According to r2SCAN+D4, ScGeTe4 in Cmc21 has a density of 5.78 g/cm³, an energy above competing phases of 55 meV/atom and a states at Fermi level of 0.29 per eV per atom.
At the the bands' velocities (r2SCAN, with PBEsol's spin-orbit correction) level, CuTiW in P4/nmm shows a plasma energy in r2SCAN, with any correction for spin-orbit coupling of 4.28 eV.
At the r2SCAN+rVV10 level, Mg4P3Rb in R-3m shows a lattice thermal conductivity in its best direction at 300 K by the Boltzmann equation in r2SCAN of 4.75 W/(m K).
At the r2SCAN meta-GGA level, the CaMnO2(10-14) surface in R-3m shows a surface energy of 0.72 J/m2.
According to r2SCAN+rVV10, Ni3SeTe in R3 has a bulk modulus of 113 GPa.
At the perturbation theory (r2SCAN) level, Ge2S6Si in C2/c shows an electronic permittivity, as AMSET was given it of 5.4.
At the r2SCAN+U level, Al2Fe3O12Si3 garnet shows a shear modulus of 96 GPa and a Young's modulus of 245 GPa. In experiments on it, the shear modulus is 99 GPa (almandine garnet) and the Young's modulus is 241.8 GPa (almandine).
According to r2SCAN meta-GGA, C2Sc2Ta in P-3m1 has a formation energy of -0.77 eV/atom.
At the r2SCAN meta-GGA level, the MgRu6Zr5(12-34) surface in P-3m1 shows a surface energy of 2.49 J/m2.
According to r2SCAN meta-GGA, N5YZr4 in I4/m has a root-mean-square Fermi velocity of 8.75 10⁵ m/s, a plasma frequency along a of 6.67 eV, a plasma frequency along b of 6.67 eV and a plasma frequency along c of 7.45 eV.
At the r2SCAN meta-GGA level, the Mn2O6Y(10-11) surface in P-31m shows a surface energy of 0.79 J/m2.
According to r2SCANh, F6MoY in R-3 has a calculated band gap of 4.25 eV.
At the Boltzmann equation in r2SCAN level, Al2Cu2S3Te in C2 shows a share of the lattice thermal conductivity that is tunnelling between modes at 300 K by the Boltzmann equation in r2SCAN of 2.06 %, a ratio of the best direction's lattice thermal conductivity to the worst's at 300 K by the Boltzmann equation in r2SCAN of 1.26, a lattice thermal conductivity in its worst direction at 300 K by the Boltzmann equation in r2SCAN of 5.01 W/(m K), a mean width of the phonons, as a share of their frequency, in r2SCAN at 300 K of 3.2 % and a mean lattice thermal conductivity in r2SCAN at 300 K of 5.75 W/(m K).
At the r2SCAN meta-GGA level, the (110) surface of Ti3NiAl2N in Fd-3m (no spin) shows a surface energy of 2.42 J/m2.
According to r2SCAN+U, Cs3F6Mo in Fm-3m has a formation energy of -2.97 eV/atom.
At the r2SCAN meta-GGA level, the (010) surface of HfNb5 in Cmmm shows a surface energy of 2.11 J/m2.
At the DD-r2SCANH with spin-orbit coupling level, tolovkite (IrSSb) shows an excess of the least direct gap over the band gap by DD-r2SCANH of 0.14 eV.
At the r2SCAN+rVV10 level, Pr2CF2 in P-3m1 shows a bulk modulus of 114 GPa.
At the the Boltzmann equation for a metal (on r2SCAN's electron-phonon coupling, with PBEsol's spin-orbit correction) level, Ga3Hf2Ni in Cm shows a mean free path of electrons at 300 K in r2SCAN, with any correction for spin-orbit coupling of 5.3 nm, a phonon-limited resistivity at 300 K of 37.20 μΩ cm, a resistivity at 300 K of a square wire 8 nm wide in r2SCAN, with any correction for spin-orbit coupling of 54.7 μΩ cm, a Drude lifetime of the electrons at 300 K in r2SCAN, with any correction for spin-orbit coupling of 10.9 fs, a ratio of the highest to the lowest resistivity by direction in r2SCAN, with any correction for spin-orbit coupling of 1.85 and a phonon-limited resistivity at 300 K along the best direction in r2SCAN, with any correction for spin-orbit coupling of 26.62 μΩ cm.
According to Boltzmann equation in r2SCAN+rVV10, Bi2SnTe4 in R-3m has a share of the lattice thermal conductivity that is tunnelling between modes at 300 K by the Boltzmann equation in r2SCAN of 13.21 %, a ratio of the best direction's lattice thermal conductivity to the worst's at 300 K by the Boltzmann equation in r2SCAN of 2.44, a lattice thermal conductivity in its worst direction at 300 K by the Boltzmann equation in r2SCAN of 0.59 W/(m K), a mean width of the phonons, as a share of their frequency, at 300 K by the Boltzmann equation in r2SCAN of 3.03 % and a mean lattice thermal conductivity at 300 K by the Boltzmann equation in r2SCAN of 1.16 W/(m K).
At the r2SCAN meta-GGA level, Co6P4Y in P-6m2 shows a volume of 11.7 Å³/atom.
At the r2SCAN meta-GGA level, C2InTi4 in Cmcm shows a volume of 13.9 Å³/atom.
At the r2SCAN+rVV10 level, Ag3RbTe2 in C2/m shows a density of 6.55 g/cm³, an energy above competing phases of -19 meV/atom and a cohesive energy of 3.01 eV/atom.
At the DFT (PBEsol) level, the ScSiV(001) surface in P4/nmm shows a surface energy of 1.18 J/m2.